First-principles data

We ran Meep, on r2SCAN+U with the gap of HSE06 on AgVO3 [R3c] and found that its wire-grid PER at 248 nm is 15.4 dB and its wire grid polarizer transmission (248 nm) is 59 %. When PbSn2TeSe2 [Pnma] (temperature: 600, bands: hse06, carriers: electrons, doping: 19) is calculated with strained cells' levels (r2SCAN, without spin-orbit coupling), the conduction-band deformation potential is 3.5 eV. When Cs4Mg3F10 [#64] is calculated with r2SCAN meta-GGA, the mass per unit volume is 4.34 g/cc and the energy of cohesion is 4.42 eV/atom. When Zr3AlSi2N [Fd-3m] is calculated with r2SCAN meta-GGA, the ΔEf is -0.98 eV/atom. We ran r2SCAN+rVV10 on LiCuMo2N4 [#160] and found that its photon-energy span of the hyperbolic band is 0.00 eV, its CIE 1976 a,b chroma is 4, its CIE 1976 lightness (L*) is 63, its a* (+ red, − green) is -2, its yellowness (b*) is -4 and its plasma energy (minimum over polarisation directions) is 1.10 eV. When NbMoGeSi3 [#99] is calculated with r2SCAN, with independent particles, the k (film, λ = 365 nm) is 2.69 and the refractive index n of the film at 365 nm is 4.12. We ran r2SCAN with the gap of HSE06, with independent particles on Li2Be2S3 [R-3m] and found that its largest principal static electronic refractive index n(0) is 2.21 and its single-oscillator energy E0 is 7.1 eV. We ran r2SCAN meta-GGA on OsAl2 [I4/mmm] (temperature: 300) and found that its κL along c at 300 K (r2SCAN-BTE) is 22.80 W/m-K. When zinc tin nitride [#115] is calculated with r2SCAN+rVV10, the total magnetic moment per atom is 0.00 μB/atom. We ran r2SCAN meta-GGA on CsNbWTe4 [Pbcm] (temperature: 300) and found that its κL along c at 300 K (r2SCAN-BTE) is 2.64 W/m-K. We ran r2SCAN meta-GGA on Mg3ZnTi4O12 [#146] and found that its bulk modulus B0 is 183 GPa. When YCuO2 [#166] (temperature: 300) is calculated with HSE06 hybrid DFT, the lattice thermal cond. κ_latt ∥ c (T = 300 K, HSE06, Boltzmann eq.) is 32.77 W/m-K. We ran r2SCAN+U with independent particles and HSE06's gap on GdNiO3 [Pnma] (gap: HSE06, wavelength: 633, thickness: 200) and found that its spread in the absorption edge across light polarizations is 0.06 eV, its absorption coefficient at 633 nm is 47.28 per μm, its theoretical maximum solar cell efficiency for a film 200 nm thick is 21.5 % and its ion-clamped dielectric constant within the independent-particle approximation (IPA) is 12.97. When the (10-12) surface of Hf3TeS5 [#157] is calculated with r2SCAN+rVV10, the E_surf is 0.55 J m⁻². When AuVO3 [#74] is calculated with DD-r2SCANH with spin-orbit coupling, the difference between the lowest direct and fundamental band gaps (E_dir − Eg) in DD-r2SCANH is 0.02 eV. When scandium(III) sulfide [#167] is calculated with r2SCAN+rVV10, the modulus of rigidity is 39 GPa and the Young's modulus of elasticity is 102 GPa.